First-principles data

Within r2SCAN, the (11-20) surface of CoCu [P-6m2] (7.4 Å film) (remark: doubtful: it includes the strain energy of another functional's geometry) is found to have an E_surf of 2.17 J m-2.
the (100) orthorhombic In3P2As surface [Imm2] (film thickness 4.2 Å) was studied in CHGNet 0.3.0 (machine-learned potential), where its E_surf equals 0.18 J m-2.
Within SevenNet-0 (machine-learned potential), the (11-20) surface of KAgIn2Se2 [P-3m1] (8.1 Å film) is found to have an E_surf of 0.24 J m-2.
Within PBE, the (001) surface of Al [Fm-3m] (10.1 Å film) is found to have an E_surf of 0.97 J m-2. When Al (fcc, Fm-3m) is measured, the mean surface energy is 1.1 J/m².
Within PBE, the (110) surface of PtF4 [Fdd2] (13.5 Å film) is found to have an E_surf of 0.62 J m-2.
Within SevenNet-0 (machine-learned potential), the (11-20) rhombohedral ordered In0.4Ga0.4Al0.2As surface [R3m] (film thickness 6.2 Å) is found to have an E_surf of 0.46 J m-2.
Within revPBE, the (110) tetragonal ordered Na0.5Li0.5Cl surface [P4/mmm] (film thickness 8.1 Å) (remark: doubtful: it includes the strain energy of another functional's geometry) is found to have an E_surf of 0.01 J m-2.
Within revPBE, the (11-20) trigonal AlGaNP surface [P3m1] (film thickness 8.6 Å) (remark: doubtful: it includes the strain energy of another functional's geometry) is found to have an E_surf of 0.04 J m-2.
the (110) tetragonal Al2NiRu surface [P4/mmm] (film thickness 6.3 Å) was studied in PET-OMat-S (machine-learned potential), where its E_surf equals 1.88 J m-2.
the (10-10) WZ AlAs surface (film thickness 14.0 Å) was studied in PBE+D3(BJ) (remark: doubtful: it includes the strain energy of another functional's geometry), where its E_surf equals 0.85 J m-2.
Within PBE, the (010) surface of Hf3CoPd2Ge3 [Amm2] (11.8 Å film) is found to have an E_surf of 1.93 J m-2.
Within PET-OMat-S (machine-learned potential), the (010) orthorhombic NiPdSi2 surface [Pmc2_1] (film thickness 5.8 Å) is found to have an E_surf of 1.54 J m-2.
Within MS2, the (11-20) hexagonal NbS surface [P-6m2] (film thickness 8.2 Å) (remark: doubtful: it includes the strain energy of another functional's geometry) is found to have an E_surf of 1.38 J m-2.
Within WC, the (100) surface of Sc3In2N5 [C2/m] (9.2 Å film) (remark: doubtful: it includes the strain energy of another functional's geometry) is found to have an E_surf of 2.53 J m-2.
Within PBE, the (001) tetragonal TiHf2CN2 surface [I4/mmm] (film thickness 6.9 Å) is found to have an E_surf of 1.01 J m-2.
Within PBE, the (010) orthorhombic MoWTa surface [Fmm2] (film thickness 6.9 Å) is found to have an E_surf of 2.90 J m-2.
the (11-20) wurtzite GaSb surface (film thickness 8.6 Å) was studied in revPBE (remark: doubtful: it includes the strain energy of another functional's geometry), where its E_surf equals 0.29 J m-2.
the (001) monoclinic Co4Ru surface [C2/m] (film thickness 5.3 Å) was studied in vdW-DF-C09 (remark: doubtful: it includes the strain energy of another functional's geometry), where its E_surf equals 3.55 J m-2.
The (10-10) surface of Pd5Ni [P-3m1] (7.2 Å film) was studied in PBE, where its E_surf equals 1.55 J m-2.
Within PBEsol, the (11-20) rhombohedral ordered In0.5Al0.5N surface [R-3m] (film thickness 7.7 Å) is found to have an E_surf of 2.07 J m-2.
Within PBEsol, the (100) orthorhombic NiTiGe surface [Pnma] (film thickness 6.2 Å) is found to have an E_surf of 2.46 J m-2.
Within CHGNet 0.3.0 (machine-learned potential), the (11-20) trigonal ordered Mg0.5Cd0.5Te surface [P3m1] (film thickness 6.9 Å) is found to have an E_surf of 0.14 J m-2.
Within PBE, the (110) tetragonal ordered Ge0.5Si0.5O2 surface [I4_1md] (film thickness 6.5 Å) (remark: doubtful: it includes the strain energy of another functional's geometry) is found to have an E_surf of 0.81 J m-2.
the (0001) hexagonal AgTi3S3 surface [P6_3/mmc] (film thickness 11.2 Å) was studied in LDA, where its E_surf equals 0.95 J m-2.